First-principles data

[LDA (VWN)] PdSb (F-43m) (remark: doubtful): mean carrier speed at the Fermi energy = 7.945 10⁵ m/s
[DFT-r2SCAN] L12 LaPb3, (001) in-plane biaxial strain of +2%, no out-of-plane cell relaxation (remark: doubtful): mean carrier speed at the Fermi energy = 5.259 10⁵ m/s